compound; symmetry; functional; magnetization M [Bohr magnetons per atom]
Gd6Ni12Ga4H; Im-3m, cubic; DFT-r2SCAN; 0.0